Simulation summary

Crystal; Symmetry; System; experiment; Theory; Calculated band gap [eV]
NaBC; P6_3/mmc; (11-20) surface, slab thickness = 5.6 Å; -; HSE06 hybrid DFT; 1.64
TaMoAs2; P-3m1; (10-10) surface, 8.6 Å film; -; HISS+SOC; 0.00
Zn3Sb2; P-1; -; -; WC; 0.00
Y5NiSe4; I4/m; (110) surface, slab thickness = 12.6 Å; -; r²SCAN+rVV10; 0.00
CsCaMnCl6; C2; (100) surface, slab thickness = 10.4 Å; -; DFT-LDA; 0.38
Ru2AgCu3; Amm2; (010) surface, slab thickness = 7.5 Å; -; HISS; 0.00
SrAuZnSi2; I-4m2; (100) surface, slab thickness = 6.4 Å; -; HSE06 hybrid DFT; 0.00
V2W7; P-3m1; (10-10) surface, 7.6 Å film; -; HSE06 hybrid DFT; 0.00
ordered Hf2Te0.25Se0.25S0.5; Imm2; -; -; r2SCAN meta-GGA; 0.00
NaCaP; F-43m; (110) surface, slab thickness = 9.5 Å; -; TASK; 2.92
rock-salt NaCl; Fm-3m; (001) surface, 8.4 Å film; bulk NaCl (NaCl structure, Fm-3m): band gap 8.5 eV (approximate value); HSE06@PBE; 6.37
ordered LaTe0.25Se0.5S1.25; P1; -; -; optB88-vdW; 0.49